ScF3(100) surface at a six-coordinate site, top Sc atom (originally bonded to 6 F) carrying 2 OCH3 (the surface has 2 F fewer), A = 1.62 nm² per surface cell by r²SCAN+rVV10 => Bader charge q of the scandium atom 2.22 e, Σq_Bader over the ligands -1.31 e, outward movement of the Sc atom -0.32 Å, minimum Sc-surface bond length 2.02 Å, remaining surface coordination of the Sc atom, ligands excluded 4